DFT results

1. HfRhPtGa [I-4m2]: DFT-r2SCAN occupation n_5d per Hf atom 3.0, normalized first moment of the occupied Hf 5d projected density of states about E_F -3.71 eV, occupation n_4d per Rh atom 8.3, normalized first moment of the occupied Rh 4d projected density of states about E_F -3.15 eV, occupation n_5d per Pt atom 8.8, normalized first moment of the occupied Pt 5d projected density of states about E_F -4.50 eV
2. CsNiThSe3 [P-1]: r²SCAN+rVV10 occupation n_5p per Cs atom 6.0, centre of gravity of the occupied Cs 5p states with respect to the top of the valence band -8.89 eV, occupation n_3d per Ni atom 8.7, centre of gravity of the occupied Ni 3d states with respect to the top of the valence band -1.61 eV, occupation n_6d per Th atom 2.4, occupation n_5f per Th atom 0.6
3. Sr3Mg2Zn4 [C2/m]: DFT-r2SCAN occupation n_3d per Zn atom 10, normalized first moment of the occupied Zn 3d projected density of states about E_F -7.30 eV
4. YCu4Au8 [I4/mmm]: DFT-r2SCAN occupation n_4d per Y atom 2.0, normalized first moment of the occupied Y 4d projected density of states about E_F -3.48 eV, occupation n_3d per Cu atom 9.8, normalized first moment of the occupied Cu 3d projected density of states about E_F -2.67 eV, occupation n_5d per Au atom 9.7, normalized first moment of the occupied Au 5d projected density of states about E_F -4.70 eV
5. Bi2Nb3S6 [P63/mcm]: DFT-r2SCAN occupation n_6s per Bi atom 1.9, normalized first moment of the occupied Bi 6s projected density of states about E_F -10.73 eV, occupation n_6p per Bi atom 2.7, normalized first moment of the occupied Bi 6p projected density of states about E_F -2.63 eV, occupation n_4d per Nb atom 4.1, occupation n_3p per S atom 4.4
6. Sr2InGa [P21/m]: DFT-r2SCAN occupation n_4p per Ga atom 2.8, normalized first moment of the occupied Ga 4p projected density of states about E_F -1.42 eV
7. TmSnGe [Cmcm]: DFT-r2SCAN occupation n_5d per Tm atom 2.2, normalized first moment of the occupied Tm 5d projected density of states about E_F -2.46 eV, occupation n_5s per Sn atom 1.4, normalized first moment of the occupied Sn 5s projected density of states about E_F -7.31 eV, occupation n_5p per Sn atom 2.6, normalized first moment of the occupied Sn 5p projected density of states about E_F -2.94 eV
8. Mn3Ni12Ga [P4/mmm]: DFT-r2SCAN occupation n_3d per Mn atom 5.7, normalized first moment of the occupied Mn 3d projected density of states about E_F -2.55 eV, occupation n_3d per Ni atom 8.8, normalized first moment of the occupied Ni 3d projected density of states about E_F -2.10 eV, occupation n_4s per Ga atom 1.3, normalized first moment of the occupied Ga 4s projected density of states about E_F -7.57 eV
9. Ba3Pd2In [P21/c]: DFT-r2SCAN occupation n_5p per Ba atom 6.0, normalized first moment of the occupied Ba 5p projected density of states about E_F -14.27 eV, occupation n_4d per Pd atom 9.6, normalized first moment of the occupied Pd 4d projected density of states about E_F -2.89 eV, occupation n_5s per In atom 1.5, normalized first moment of the occupied In 5s projected density of states about E_F -5.40 eV
10. Pd4PtCu3 [Immm]: DFT-r2SCAN occupation n_4d per Pd atom 9.4, normalized first moment of the occupied Pd 4d projected density of states about E_F -2.55 eV, occupation n_5d per Pt atom 9.1, normalized first moment of the occupied Pt 5d projected density of states about E_F -3.09 eV, occupation n_3d per Cu atom 9.8, normalized first moment of the occupied Cu 3d projected density of states about E_F -2.27 eV
11. BaPbGa4O8 [Imm2]: DFT-r2SCAN occupation n_5p per Ba atom 5.9, centre of gravity of the occupied Ba 5p states with respect to the top of the valence band -11.17 eV, occupation n_6s per Pb atom 1.8, centre of gravity of the occupied Pb 6s states with respect to the top of the valence band -5.12 eV, occupation n_6p per Pb atom 0.9, centre of gravity of the occupied Pb 6p states with respect to the top of the valence band -2.82 eV
12. PdPt14Ga [Amm2]: DFT-r2SCAN occupation n_4p per Ga atom 2.2, normalized first moment of the occupied Ga 4p projected density of states about E_F -4.83 eV
13. CaSiO3 [C2/m]: DFT-r2SCAN occupation n_3p per Si atom 0.9, centre of gravity of the occupied Si 3p states with respect to the top of the valence band -4.04 eV, occupation n_2p per O atom 5.2, centre of gravity of the occupied O 2p states with respect to the top of the valence band -2.23 eV
14. Pd6As [P4/mmm]: DFT-r2SCAN occupation n_4d per Pd atom 9.3, normalized first moment of the occupied Pd 4d projected density of states about E_F -2.67 eV, occupation n_4s per As atom 1.6, normalized first moment of the occupied As 4s projected density of states about E_F -12.43 eV, occupation n_4p per As atom 3.3, normalized first moment of the occupied As 4p projected density of states about E_F -5.31 eV
15. Y4PdGa3 [Pmm2]: DFT-r2SCAN occupation n_4p per Ga atom 2.5, normalized first moment of the occupied Ga 4p projected density of states about E_F -1.79 eV
16. Ca5Cu [P4/mmm]: DFT-r2SCAN occupation n_3d per Cu atom 9.9, normalized first moment of the occupied Cu 3d projected density of states about E_F -2.74 eV
17. CmHI2 [R3m]: r²SCAN+rVV10 Cm 6d orbital occupancy per atom 2.1, Cm 5f orbital occupancy per atom 7.1, ε_5f − E_VBM (Cm, occupied states) -2.39 eV, occupation n_1s per H atom 1.1, centre of gravity of the occupied H 1s states with respect to the top of the valence band -2.49 eV, occupation n_5p per I atom 5.1
18. VPO4·2H2O [P21/c]: r²SCAN+U occupation n_3d per V atom 3.0, centre of gravity of the occupied V 3d states with respect to the top of the valence band -2.31 eV, occupation n_1s per H atom 0.4, centre of gravity of the occupied H 1s states with respect to the top of the valence band -8.60 eV, occupation n_3p per P atom 1.0, centre of gravity of the occupied P 3p states with respect to the top of the valence band -6.64 eV
19. NbV2W3Mo6 [Cmmm]: DFT-r2SCAN occupation n_4d per Mo atom 5.2, normalized first moment of the occupied Mo 4d projected density of states about E_F -2.65 eV
20. Ce5Si3 [P63/mcm]: DFT-r2SCAN occupation n_5d per Ce atom 2.2, normalized first moment of the occupied Ce 5d projected density of states about E_F -1.80 eV, occupation n_4f per Ce atom 1.1, normalized first moment of the occupied Ce 4f projected density of states about E_F -0.47 eV, occupation n_3p per Si atom 2.9, normalized first moment of the occupied Si 3p projected density of states about E_F -1.71 eV
21. Cs2MnZr3O8 [R3m]: r²SCAN+U occupation n_5p per Cs atom 5.9, centre of gravity of the occupied Cs 5p states with respect to the top of the valence band -8.32 eV, occupation n_3d per Mn atom 5.2, centre of gravity of the occupied Mn 3d states with respect to the top of the valence band -2.34 eV, occupation n_4d per Zr atom 1.8, centre of gravity of the occupied Zr 4d states with respect to the top of the valence band -4.05 eV
22. Ca3Au4Si2 [C2/m]: DFT-r2SCAN occupation n_5d per Au atom 9.7, normalized first moment of the occupied Au 5d projected density of states about E_F -4.95 eV, occupation n_3p per Si atom 3.6, normalized first moment of the occupied Si 3p projected density of states about E_F -2.72 eV
23. BiAuF8 [P21/m]: r²SCAN+rVV10 occupation n_2p per F atom 5.5, centre of gravity of the occupied F 2p states with respect to the top of the valence band -2.57 eV
24. GdCu(SeO3)2Cl [P-1]: r²SCAN+U occupation n_4p per Se atom 2.1, centre of gravity of the occupied Se 4p states with respect to the top of the valence band -4.78 eV, occupation n_3p per Cl atom 5.5, centre of gravity of the occupied Cl 3p states with respect to the top of the valence band -1.68 eV, occupation n_2p per O atom 4.9, centre of gravity of the occupied O 2p states with respect to the top of the valence band -2.74 eV
25. Rb2TlFeO4 [I-4]: r²SCAN+U occupation n_3d per Fe atom 5.7, centre of gravity of the occupied Fe 3d states with respect to the top of the valence band -4.85 eV, occupation n_2p per O atom 5.1, centre of gravity of the occupied O 2p states with respect to the top of the valence band -1.85 eV
26. C15H14N2OSe [P-1]: r²SCAN+rVV10 occupation n_2p per C atom 2.7, centre of gravity of the occupied C 2p states with respect to the top of the valence band -6.06 eV, occupation n_1s per H atom 0.6, centre of gravity of the occupied H 1s states with respect to the top of the valence band -6.71 eV, occupation n_2p per O atom 4.1, centre of gravity of the occupied O 2p states with respect to the top of the valence band -5.73 eV
27. YZrRh2 [P4/mmm]: DFT-r2SCAN occupation n_4d per Y atom 2.0, normalized first moment of the occupied Y 4d projected density of states about E_F -2.62 eV, occupation n_4d per Zr atom 2.8, normalized first moment of the occupied Zr 4d projected density of states about E_F -3.18 eV, occupation n_4d per Rh atom 8.4, normalized first moment of the occupied Rh 4d projected density of states about E_F -2.93 eV
28. La3Pt5 [C2/m]: DFT-r2SCAN occupation n_5d per La atom 2.0, normalized first moment of the occupied La 5d projected density of states about E_F -2.88 eV, occupation n_4f per La atom 0.2, normalized first moment of the occupied La 4f projected density of states about E_F -2.29 eV, occupation n_5d per Pt atom 9.0, normalized first moment of the occupied Pt 5d projected density of states about E_F -3.14 eV
29. LaRhSi [P213]: DFT-r2SCAN occupation n_3p per Si atom 2.8, normalized first moment of the occupied Si 3p projected density of states about E_F -2.82 eV
30. YFe2Si2 [I4/mmm]: DFT-r2SCAN occupation n_4d per Y atom 2.3, normalized first moment of the occupied Y 4d projected density of states about E_F -2.84 eV, occupation n_3d per Fe atom 6.8, normalized first moment of the occupied Fe 3d projected density of states about E_F -2.76 eV, occupation n_3p per Si atom 3.2, normalized first moment of the occupied Si 3p projected density of states about E_F -3.46 eV
31. Gd4RhCd [F-43m]: DFT-r2SCAN occupation n_5d per Gd atom 2.2, normalized first moment of the occupied Gd 5d projected density of states about E_F -1.51 eV, occupation n_4f per Gd atom 7.0, normalized first moment of the occupied Gd 4f projected density of states about E_F -5.45 eV, occupation n_4d per Rh atom 8.4, normalized first moment of the occupied Rh 4d projected density of states about E_F -2.70 eV
32. Cs4PaO5 [I4]: r²SCAN+rVV10 occupation n_5p per Cs atom 5.9, normalized first moment of the occupied Cs 5p projected density of states about E_F -7.77 eV, occupation n_6d per Pa atom 1.8, normalized first moment of the occupied Pa 6d projected density of states about E_F -2.49 eV, occupation n_5f per Pa atom 1.6, normalized first moment of the occupied Pa 5f projected density of states about E_F -1.56 eV